First-principles data

Crystal  Symmetry  System  Functional  Remark  Result
monoclinic SnCoSi  P21/m  -  MACE-MPA-0 (machine-learned potential)  -  bulk modulus B_0 81 GPa
rhombohedral YLaSeTe  R3m  -  PBEsol  -  elastic modulus C13 62.24 GPa; elastic modulus C33 95.05 GPa; elastic modulus C44 57.42 GPa; direction-averaged Drude plasma frequency 3.231 eV; intraband plasma energy for polarisation parallel to the basal plane 3.676 eV; ω_p ∥ c 2.070 eV
monoclinic GaAl2YN4  Pm  -  RPA@r2SCAN  -  formation enthalpy -1.20 eV atom⁻¹
orthorhombic In3SbP2As2  Amm2  on the lattice of In3GaP2As2  PBEsol  -  lowest zone-centre optic mode frequency (negative when imaginary) -52.80 cm-1
LiC2N3  Cmcm  -  LDA  -  cell volume per atom 10.3 Å3/atom
orthorhombic Sn3Co6TiZr2  Immm  -  vdW-DF-cx  -  net spin moment 0.51 μB/atom
tetragonal Au2Pb5O8  I4/mmm  -  r²SCAN  -  density 10.87 g/cc; average nearest-neighbor distance ⟨d_NN⟩ 2.203 Å; a 8.425 Å; c 6.703 Å; mean Pb-site bond distance (CN = 8) 2.724 Å
orthorhombic In4P3Sb  Amm2  +1.5% biaxial strain in the (100) plane  r²SCAN  -  E_strain 4.357 meV per atom; mean in-plane stress σ_∥ (positive = tensile) 1.690 GPa
Cd3BeS2Te2  R3m  -  r²SCAN  -  cell volume per atom 26.9 Å3/atom
orthorhombic Rb2P5N  Fmmm  -  LDA  -  cell volume per atom 28.2 Å3/atom
rhombohedral Al3CoTa2  R-3m  -0.5% uniaxial strain along [11-20]  PBEsol  -  lowest zone-centre optic mode frequency (negative when imaginary) 105.2 cm-1
Mg4ZnO5  I4/m  +0.5% biaxial strain in the (100) plane  HSE06  -  calculated energy band gap 5.16 eV
SrNiF6  R-3  -  DD-RSH-CAM  -  calculated energy band gap 8.19 eV
Rb2MgGeO4  I-4  -  optPBE-vdW  -  cell volume per atom 17.2 Å3/atom
rhombohedral NbLaSr2O6  R-3  on the lattice of Ba2LaNbO6  B3LYP+SOC  -  calculated direct band gap 5.185 eV
trigonal Cd2MgSe3  P-3m1  -  r²SCAN  -  isotropic shear modulus μ (Hill approximation) 36.49 GPa; polycrystalline Young's modulus (Hill) 93.02 GPa; elastic modulus C11 117.9 GPa; elastic modulus C12 43.34 GPa; elastic modulus C13 44.94 GPa
tetragonal In2Rh3Ti  P4/mmm  -  AM05  -  near-Fermi-level density of states (DOS, window half-width ≈ 0.2 eV) 0.496 states/eV per atom
hexagonal SrRbCO3F  P-6m2  +2% biaxial strain in the (10-10) plane, other dimensions held  r²SCAN  -  E_strain 4.603 meV per atom; mean in-plane stress σ_∥ (positive = tensile) 2.092 GPa
tetragonal AgSb2Sn  P4mm  -  HSE06  -  formation enthalpy 0.24 eV atom⁻¹
HfV3CN3  Amm2  -  PBEsol  -  Debye temperature (elastic) 724.1 K
monoclinic Zn2MgAsClI2  Pm  -  PET-OMAD-S+D3(BJ) (machine-learned potential)  -  cell volume per atom 27.6 Å3/atom
MgCd2HgS2Se2  Pm  -  HSEsol+SOC  -  calculated energy band gap 1.55 eV
monoclinic Y4S4TeSe  C2/m  -  PET-MAD-S 1.6 (machine-learned potential)  -  lowest zone-centre optic mode frequency (negative when imaginary) 34.85 cm-1
triclinic Sc2Si4O11  P-1  on the lattice of Al2Si4O11  HSE06+D3(BJ)  -  lowest zone-centre optic mode frequency (negative when imaginary) -187.9 cm-1
trigonal MoSiGe  P3212  -  r²SCAN  -  a 4.692 Å; c 6.678 Å; density 7.694 g/cc; average nearest-neighbor distance ⟨d_NN⟩ 2.601 Å
D03 YMg3  Fm-3m  -  r²SCAN  -  formation enthalpy -0.10 eV atom⁻¹
Cu2ZrCl6  R3  -  HSE06+D3(BJ)  doubtful  average electron effective mass 3.20 m_0
CrB  Cmcm  +2.25% shear strain between [001] and [010]  HSE06  without LO-TO splitting  ω_max(Γ) 848 cm-1
tetragonal Zn2PdNiAs2  P-4m2  -  r²SCAN  -  near-Fermi-level density of states (DOS, window half-width ≈ 0.4 eV) 0.308 states/eV per atom; largest normal-mode wavenumber at the simulation cell's Brillouin-zone center 234.0 cm-1
tetragonal HfSc2N3  I4/mmm  -  PBEsol  -  elastic modulus C33 513.7 GPa; elastic modulus C44 174.0 GPa; Poisson's ratio (Hill) 0.195; longitudinal acoustic velocity (polycrystalline average) 7.931 km s⁻¹; speed of sound (shear waves, polycrystal) 4.882 km s⁻¹; Debye temperature (elastic) 717.2 K
orthorhombic Al3As2N  Cmc21  -  PBEsol  -  mean high-frequency relative permittivity 9.300; direction-averaged lattice contribution to the thermal conductivity at room temperature 27.21 W/(m K); isotropic average of the lattice thermal conductivity tensor at room temperature in the absence of isotopic disorder 27.21 W/(m K); static refractive index n(0) averaged over directions 3.050
triclinic HgCu2BrCl2I  P1  +1.6% biaxial strain in the (001) plane, other dimensions held  PBEsol  -  E_strain 1.875 meV per atom; mean in-plane stress σ_∥ (positive = tensile) 0.675 GPa